Compound; Theory; Remark; Result
cubic ThTe(100) on top of cubic Y3Al5O12(100); r2SCAN+rVV10; this method failed a lab check: work of separation; work of separation 2.30 J/m²
cubic KCl(110) on top of orthorhombic Sc2S3(001), coincidence cell 2; r2SCAN+rVV10; -; "work of separation 0.636 J/m²; shortest distance across 2.56 Å; interface dipole -1.16 eV"
P41212 SiO2(101) on R-3m RbPrSe2(0001); r2SCAN+rVV10; -; "work of separation 0.678 J/m²; shortest distance across 2.82 Å; interface dipole 4.43 eV"
cubic Nb(110) on top of hexagonal Mg(0001); r2SCAN+rVV10; -; "work of separation 2.60 J/m²; shortest distance across 2.96 Å; contact potential 0.761 eV"
monoclinic AlWO4(20-1) on top of orthorhombic MgB7(011); r2SCAN+rVV10; -; "work of separation 2.00 J/m²; shortest distance across 1.42 Å; interface dipole 0.466 eV"
Rh(111)/corundum-type Ga2O3(11−20); r2SCAN+rVV10; this method failed a lab check: a work of adhesion's change between two substrates; "work of separation 1.71 J/m²; work of adhesion (at most twice the metal's surface energy) 1.71 J/m²; contact angle 111 degrees"
orthorhombic Ga(111) on top of orthorhombic CaAg(010); r2SCAN+rVV10; -; "work of separation 1.92 J/m²; shortest distance across 2.60 Å; contact potential 1.67 eV"
Li(110) on TaC(110) (rock salt structure); r2SCAN+rVV10; -; "work of separation 2.85 J/m²; work of adhesion (at most twice the metal's surface energy) 1.10 J/m²; contact angle 0 degrees; spacing 1.78 Å"
I-42d MgSiAs2(100) on Fd-3m Si(110), fit 2; r2SCAN+rVV10; -; "work of separation 1.64 J/m²; shortest distance across 2.32 Å; interface dipole -0.411 eV"
P-421m BaS3(101) on I-42d CuGaSe2(101); r2SCAN+rVV10; -; "work of separation 0.526 J/m²; shortest distance across 2.17 Å; interface dipole -1.05 eV"
monoclinic Mg3P2O8(011) on top of orthorhombic SrZnO2(100); r2SCAN+rVV10; -; "work of separation 1.24 J/m²; shortest distance across 1.95 Å; interface dipole 2.05 eV"
orthorhombic Pd3Te2(110) on top of rhombohedral Y2C(10-14); r2SCAN+rVV10; -; "work of separation 2.86 J/m²; shortest distance across 2.15 Å; contact potential 2.10 eV"
Pnnm In4Se3(010) on F-43m InP(110); r2SCAN+rVV10; -; "work of separation 0.549 J/m²; shortest distance across 2.63 Å; interface dipole -0.320 eV"
Im-3m Li(110) on P6/mmm NbB2(10-11); r2SCAN+rVV10; -; "work of separation 2.21 J/m²; shortest distance across 2.22 Å; contact potential -1.22 eV"
P63/mmc BN(0001) on P-4m2 HgCdTe2(100) [zincblende (110)], fit 2; r2SCAN+rVV10; -; "work of separation 0.213 J/m²; shortest distance across 3.58 Å; interface dipole -0.127 eV"
Fm-3m Ag(110) on P21/c As2Se3(010), fit 2; r2SCAN+rVV10; this method failed a lab check: work of separation; work of separation 0.768 J/m²
cubic ScPt(111) on top of cubic ThO2(111); r2SCAN+rVV10; this method failed a lab check: work of separation; work of separation 1.42 J/m²
P212121 BaSiO3(001) on C2/m Ca3V2O8(100); r2SCAN+rVV10; -; "work of separation 0.991 J/m²; shortest distance across 2.19 Å; interface dipole -0.387 eV"
cubic Cs2TeCl6(110) on top of tetragonal HfO2(100), coincidence cell 3; r2SCAN+rVV10; -; "work of separation 0.402 J/m²; shortest distance across 2.65 Å; interface dipole 0.120 eV"
cubic K(100) on top of tetragonal SrMoO4(001); r2SCAN+rVV10; this method failed a lab check: work of separation; work of separation 0.421 J/m²
tetragonal Li2CN2(101) on top of trigonal CaSb2O6(10-11); r2SCAN+rVV10; -; "work of separation 1.17 J/m²; shortest distance across 1.99 Å; interface dipole -1.47 eV"
Pd(001)/SrHfO3(001); r2SCAN+rVV10; this method failed a lab check: a work of adhesion's change between two substrates; "work of separation 1.50 J/m²; work of adhesion (at most twice the metal's surface energy) 1.50 J/m²; contact angle 106 degrees"
cubic ZnGa2O4(110) on top of SiC(110) [F-43m]; r2SCAN+rVV10; -; "work of separation 2.36 J/m²; shortest distance across 1.65 Å; interface dipole 0.198 eV"
cubic PaAs(100) on top of cubic TiN(100); r2SCAN+rVV10; -; "work of separation 1.80 J/m²; shortest distance across 2.47 Å; contact potential 0.479 eV"